DFT results

| compound | space group | case | theory | remark | net spin moment [μ_B/atom] |
|---|---|---|---|---|---|
| FeCa$_2$O$_3$ | Immm, No. 71 | - | DFT (PBEsol) | - | 0.43 |
| Hf$_3$FeMn$_2$Sb$_6$ | P$\bar{3}$1m, No. 162 | - | mTASK | - | 1.05 |
| Pb2Fe2OS2F2 | I4/mmm | at 4 GPa | HISS | - | 0.89 |
| CoBaSO | P2$_1$/m, No. 11 | - | vdW-DF-C09 | - | 0.00 |
| FeMn$_2$CrHf$_2$ | C2/m, No. 12 | - | r2SCAN meta-GGA | doubtful | 0.65 |
| Ba2TiMnO6 | Fm-3m | on the lattice of Ba2ZrMnO6 | PBEsol+U | - | 0.30 |
| Ni$_4$Pt | I4/m, No. 87 | - | N12 | - | 0.54 |
| MgNi$_2$FeN | P4/mmm, No. 123 | - | r2SCAN meta-GGA | - | 0.56 |
| Cu$_2$CoCaO$_4$ | P4/mmm, No. 123 | - | optB86b-vdW | - | 0.19 |
| VHf$_3$CN$_3$ | I4mm, No. 107 | - | DFT (PBEsol) | not the ground state | 0.13 |
| BaRhAsO6 | P312 | - | LDA+SOC | - | 0.00 |
| MnGaP2O8 | C2 | on the lattice of AlGaP2O8 | HSE06 hybrid DFT | - | 0.33 |
| Al$_3$Rh$_2$Mn | P4/mmm, No. 123 | fixed MnCo$_2$Al$_3$ cell | SOGGA | - | 0.25 |
| Ni$_5$Co | P4/mmm, No. 123 | - | r²SCAN+SOC | - | 0.91 |
| B2 CoSi | - | - | r2SCAN meta-GGA | - | 0.46 |
| PbFe$_2$Ca$_3$O$_9$ | P$\bar{3}$m1, No. 164 | fixed Ba$_3$Fe$_2$PbO$_9$ cell | HSE12s | - | 0.53 |
| WReSe$_2$Te$_2$ | P3m1, No. 156 | - | rVV10 | - | 0.12 |
| RhCo$_4$ | I4/m, No. 87 | +2% isotropic strain within the (001) plane | DFT-LDA | - | 1.47 |
| ordered VSe$_{1.5}$Te$_{0.5}$ | P$\bar{6}$m2, No. 187 | fixed Mo$_2$Se$_3$Te cell | PBEsol+SOC | - | 0.32 |
| FeSi$_2$ | Fmmm, No. 69 | - | vdW-DF-cx | - | 0.00 |
| FeMn$_3$Co$_4$ | Im$\bar{3}$m, No. 229 | - | PBEsol+SOC | - | 2.12 |
| Ni$_7$Ge | Fm$\bar{3}$m, No. 225 | - | WC | - | 0.30 |
| ilmenite-type IrMnO$_3$ | - | - | r2SCAN meta-GGA | not the ground state | 0.00 |
| Ca2VO4 | Fd-3m | - | SOGGA | - | 0.14 |